First-principles data

C19H13ClO2 (space group P21); r2SCAN+rVV10; electron effective mass along b 7.0 m0; effective electron mass at 15° to the c direction 27 m0
CrPS4 (space group C2/m); r2SCAN+rVV10; electron effective mass along b 0.69 m0; me* along a 1.0 m0; conduction-band effective mass normal to the (001) plane 14 m0
LiCuSe (space group Pnma); DFT-r2SCAN; me* along a 0.18 m0; electron effective mass along b 0.20 m0; electron effective mass along c 0.29 m0
defect chalcopyrite MnGa2Se4; DFT-r2SCAN; in-plane electron effective mass m*ab 0.40 m0; electron effective mass along c 0.48 m0
HgGeBr2 (space group R3m); r2SCAN+rVV10; in-plane electron effective mass m*ab 0.28 m0; electron effective mass along c 0.66 m0
RaNiF4 (space group Cmc21); r2SCAN+U; me* along a 5.9 m0; electron effective mass along c 10 m0
CaFeF4 (space group I4/mcm); r2SCAN+U; in-plane electron effective mass m*ab 9.9 m0; electron effective mass along c 8.4 m0
Ba3ScP3 (space group P21/c); r2SCAN+rVV10; electron effective mass along b 0.93 m0; effective electron mass at 2° to the c direction 1.4 m0; electron eff. mass (2° off the (100) normal) 3.3 m0
AgPuTe2 (space group P-421m); r2SCAN+rVV10; in-plane electron effective mass m*ab 4.2 m0; electron effective mass along c 4.9 m0
CaFe3Si4O12 (space group C2); r2SCAN+U; effective electron mass at 8° to the [10−1] direction 1.6 m0; electron effective mass along b 1.6 m0; effective electron mass at 26° to the [101] direction 2.1 m0
CrBrF6 (space group P21); r2SCAN+rVV10; electron effective mass along b 7.1 m0; effective mass of electrons at an angle of 2° to the normal of the ab plane 12 m0; electron m* at 2° relative to the a axis 41 m0
Li12Mo5O17 (space group P-1); r2SCAN+U; effective electron mass at 3° to the [110] direction 2.8 m0; effective electron mass at 16° to the [1−10] direction 4.2 m0
TlNpSe2F (space group P21/m); r2SCAN+rVV10; electron effective mass along b 3.8 m0
C8H12I2N4Se2 (space group P-1); r2SCAN+rVV10; effective electron mass at 11° to the [1−11] direction 4.7 m0; electron m* at 19° relative to the a axis 12 m0; effective electron mass at 7° to the [011] direction 38 m0
TmPaS4 (space group P2/m); r2SCAN+rVV10; electron effective mass along b 3.1 m0; electron eff. mass (14° off the (100) normal) 5.3 m0; effective electron mass at 14° to the c direction 15 m0
NiPS3 (space group R-3); r2SCAN+rVV10; in-plane electron effective mass m*ab 3.1 m0; electron effective mass along c 15 m0
Magnéli phase Ti6O11; r2SCAN+U; electron effective mass at 3° from the b axis 3.6 m0; electron eff. mass (11° off the (100) normal) 5.7 m0
Cs3Te2OF10 (space group I4/mmm); DFT-r2SCAN; in-plane electron effective mass m*ab 21 m0; electron effective mass along c 4.9 m0
Li3Pm3ZrSe8 (space group R-3m); r2SCAN+rVV10; in-plane electron effective mass m*ab 0.44 m0; electron effective mass along c 1.2 m0
Ba2AlF7 (space group C2/c); DFT-r2SCAN; effective mass of electrons at an angle of 10° to the normal of the ab plane 0.50 m0; electron effective mass along b 0.52 m0; electron m* at 10° relative to the a axis 0.61 m0
CsTe2O6 (space group R-3m); DFT-r2SCAN; in-plane electron effective mass m*ab 0.70 m0; electron effective mass along c 0.13 m0
rhombohedral BaBiO3 (space group R-3); DFT-r2SCAN; in-plane electron effective mass m*ab 0.23 m0; electron effective mass along c 0.33 m0
SmMn2O5 mullite; r2SCAN+U; electron effective mass along c 2.0 m0; me* along a 26 m0; electron effective mass along b 33 m0
C14H16O (space group P-1); r2SCAN+rVV10; electron effective mass at 3° from the b axis 2.2 m0; effective electron mass at 12° to the [10−1] direction 13 m0; effective electron mass at 10° to the [101] direction 38 m0
C10H19NO (space group P21); r2SCAN+rVV10; electron effective mass along b 1.5 m0; electron m* at 6° relative to the a axis 2.0 m0; effective mass of electrons at an angle of 6° to the normal of the ab plane 8.5 m0
YBi2FeO6 (space group R3); r2SCAN+U; in-plane electron effective mass m*ab 35 m0; electron effective mass along c 22 m0
InVBr2F (space group P4/mmm); r2SCAN+U; in-plane electron effective mass m*ab 0.32 m0; electron effective mass along c 0.17 m0
CrVO4-type TiPO4; r2SCAN+U; electron effective mass along b 4.0 m0; me* along a 4.4 m0; electron effective mass along c 6.0 m0
RbKGa3 (space group I4/mmm); DFT-r2SCAN; in-plane electron effective mass m*ab 0.19 m0; electron effective mass along c 0.41 m0
MgNi2O3 (space group Immm); r2SCAN+U; electron effective mass along b 1.5 m0; me* along a 3.4 m0; electron effective mass along c 4.0 m0
C14H15FeNO2 (space group P21); r2SCAN+rVV10; electron effective mass along b 4.1 m0; effective electron mass at 2° to the c direction 8.3 m0
Nd2Co(SO4)2(TeO3)2 (space group P-1); r2SCAN+U; electron m* at 3° relative to the a axis 6.5 m0